Crystal	Space group	Case	Functional	AMSET input static dielectric constant ε0	Effective PO phonon energy ħω_PO [meV]
Rb2Zn3Sn2Sb6	I-43m	temperature: 600, bands: hse06, carriers: holes, doping: 19	phonons at Γ and the response to a field (r2SCAN)	24.4	12
wurtzite GaSb	-	temperature: 900, bands: hse06, carriers: electrons, doping: 19	phonons at Γ and the response to a field (r2SCAN)	15.4	29
RbMo2O4	P1	temperature: 900, bands: hse06, carriers: electrons, doping: 19	phonons at Γ and the response to a field (r2SCAN)	31.2	31
Mg7Si2Bi2	R-3m	temperature: 900, bands: hse06, carriers: holes, doping: 19	phonons at Γ and the response to a field (r2SCAN)	23.9	31